First-principles data

A (110)-oriented surface of Ga2PBi (I-42d, No. 122) (d_slab = 6.2 Å) was studied in GGA-PBEsol (remark: doubtful), where its work function Φ equals 4.70 eV.